When BaNiAuP in P4/nmm is calculated with r²SCAN, the P 3p orbital occupancy per atom is 4.2 and the EF-referenced center of mass of the occupied P 3p partial DOS is -3.86 eV.

We ran r²SCAN on MgPd₃Au₂ in Cmmm and found that its Pd 4d orbital occupancy per atom is 9.5, its EF-referenced center of mass of the occupied Pd 4d partial DOS is -2.28 eV, its Au 5d orbital occupancy per atom is 9.7 and its EF-referenced center of mass of the occupied Au 5d partial DOS is -4.05 eV.

When TbCo₂Ge₂ in I4/mmm is calculated with r²SCAN, the Tb 5d orbital occupancy per atom is 2.2, the EF-referenced center of mass of the occupied Tb 5d partial DOS is -2.83 eV, the Co 3d orbital occupancy per atom is 7.9, the EF-referenced center of mass of the occupied Co 3d partial DOS is -1.92 eV, the Ge 4s orbital occupancy per atom is 1.4 and the EF-referenced center of mass of the occupied Ge 4s partial DOS is -9.42 eV.

When NbVNiIr in Pmmm is calculated with r²SCAN, the Nb 4d orbital occupancy per atom is 4.4, the EF-referenced center of mass of the occupied Nb 4d partial DOS is -2.87 eV, the V 3d orbital occupancy per atom is 3.9, the EF-referenced center of mass of the occupied V 3d partial DOS is -1.89 eV, the Ni 3d orbital occupancy per atom is 8.8 and the EF-referenced center of mass of the occupied Ni 3d partial DOS is -2.18 eV.

When RbK₂Br₃ in Immm is calculated with r2SCAN+rVV10, the Rb 4p orbital occupancy per atom is 6.0, the occupied Rb 4p band centre relative to the VBM is -8.65 eV, the K 3p orbital occupancy per atom is 6.0, the occupied K 3p band centre relative to the VBM is -11.48 eV, the Br 4p orbital occupancy per atom is 5.8 and the occupied Br 4p band centre relative to the VBM is -0.46 eV.

When RbNF₆ in R-3 is calculated with r²SCAN, the Rb 4p orbital occupancy per atom is 6.0, the occupied Rb 4p band centre relative to the VBM is -6.38 eV, the N 2p orbital occupancy per atom is 2.0, the occupied N 2p band centre relative to the VBM is -6.97 eV, the F 2p orbital occupancy per atom is 5.2 and the occupied F 2p band centre relative to the VBM is -1.63 eV.

When Sc₄Bi₂N in I4/mmm is calculated with r²SCAN, the N 2p orbital occupancy per atom is 4.2 and the EF-referenced center of mass of the occupied N 2p partial DOS is -4.79 eV.

When C2H8Cl5Hg2N in P21/c is calculated with r2SCAN+rVV10, the N 2p orbital occupancy per atom is 3.5, the occupied N 2p band centre relative to the VBM is -7.08 eV, the H 1s orbital occupancy per atom is 0.6, the occupied H 1s band centre relative to the VBM is -5.38 eV, the Hg 5d orbital occupancy per atom is 9.9 and the occupied Hg 5d band centre relative to the VBM is -5.31 eV.

We ran r²SCAN on MgCo₂Ge₂ in I4/mmm and found that its Co 3d orbital occupancy per atom is 8.1, its EF-referenced center of mass of the occupied Co 3d partial DOS is -1.81 eV, its Ge 4s orbital occupancy per atom is 1.5, its EF-referenced center of mass of the occupied Ge 4s partial DOS is -9.47 eV, its Ge 4p orbital occupancy per atom is 3.3 and its EF-referenced center of mass of the occupied Ge 4p partial DOS is -3.91 eV.

When BaCo₂(PO₄)₂ in P-3 is calculated with r2SCAN+U, the O 2p orbital occupancy per atom is 5.2 and the occupied O 2p band centre relative to the VBM is -3.40 eV.

When La₂Ag₂Sn₃ in Cmcm is calculated with r²SCAN, the La 5d orbital occupancy per atom is 2.2, the EF-referenced center of mass of the occupied La 5d partial DOS is -2.26 eV, the La 4f orbital occupancy per atom is 0.1, the EF-referenced center of mass of the occupied La 4f partial DOS is -1.70 eV, the Ag 4d orbital occupancy per atom is 9.8 and the EF-referenced center of mass of the occupied Ag 4d partial DOS is -5.30 eV.

When TlBi₂ScO₆ in R3 is calculated with r²SCAN, the Tl 6s orbital occupancy per atom is 0.8, the occupied Tl 6s band centre relative to the VBM is -5.73 eV, the Tl 6p orbital occupancy per atom is 0.7, the occupied Tl 6p band centre relative to the VBM is -3.37 eV, the Bi 6s orbital occupancy per atom is 1.7 and the occupied Bi 6s band centre relative to the VBM is -8.04 eV.